{"formula": "alpha-aluminum(III) oxide", "sg": "R-3c, rhombohedral", "case": "N-Zn pair (NO–ZnAl), charge 0, spin 1, about C1 symmetry, nucleus: Al with 5 O at 1.84 to 1.97 Å and 1 N at 1.90 Å, 1.9 Å from the atom with the most spin", "xc": "PBEsol on HSE06 geometries", "quadrupole coupling eQVzz/h of ²⁷Al [MHz]": -5.26, "net spin on the atom (in its Voronoi cell) [electrons]": -0.002}
{"formula": "AlN (aluminium nitride)", "case": "Hf-vacancy pair (HfAl–VAl), charge -1, spin 1/2, about C1 symmetry, nucleus: Al with 4 N at 1.87 to 1.89 Å, 1.87 Å from the atom with the most spin", "xc": "DD-PBE0 on HSE06 geometries", "remark": "the sign means little, as η is near 1", "quadrupole coupling eQVzz/h of ²⁷Al [MHz]": 3.25}
{"formula": "C (carbon)", "sg": "Fd-3m, cubic", "case": "Al-Mg pair (AlC–MgC), charge 0, spin 1/2, about Cs symmetry, nucleus: Al with 6 C at 1.88 to 2.26 Å and 1 Mg at 2.16 Å, part of the defect, 1.93 Å from the atom with the most spin", "xc": "DD-PBE0 on HSE06 geometries", "quadrupole coupling eQVzz/h of ²⁷Al [MHz]": -8.07, "net spin on the atom (in its Voronoi cell) [electrons]": 0.036}
{"formula": "hexagonal lanthanum sesquioxide", "sg": "P-3m1, trigonal", "case": "Al-Zr pair (AlLa–ZrLa), charge 0, spin 1/2, about Cs symmetry, nucleus: Al with 4 O at 1.78 to 1.84 Å, 1 Zr at 3.12 Å and 2 La at 3.23 Å, part of the defect, 3.12 Å from the atom with the most spin", "xc": "PBEsol on HSE06 geometries", "remark": "this charge is never the stable one", "quadrupole coupling eQVzz/h of ²⁷Al [MHz]": 9.71, "net spin on the atom (in its Voronoi cell) [electrons]": 0.010}
{"formula": "cubic yttrium sesquioxide", "sg": "Ia-3, cubic", "case": "Al-Al pair (AlY–AlY), charge +1, spin 1/2, on the Y site with 6 O at a mean 2.28 Å and the Y site with 6 O at a mean 2.28 Å, about C1 symmetry, nucleus: Al with 5 O at 1.85 to 1.97 Å, part of the defect, 1.97 Å from the atom with the most spin", "xc": "PBEsol on HSE06 geometries", "remark": "a lower, rearranged state exists", "quadrupole coupling eQVzz/h of ²⁷Al [MHz]": 2.88, "net spin on the atom (in its Voronoi cell) [electrons]": -0.008}